Simulation summary

La$_{12}$Ni$_6$O$_{25}$ [C222, orthorhombic] / r2SCAN+U / mean Bader charge on lanthanum atoms: 2.10 e / mean Bader charge on nickel atoms: 1.33 e / mean Bader charge on oxygen atoms: -1.33 e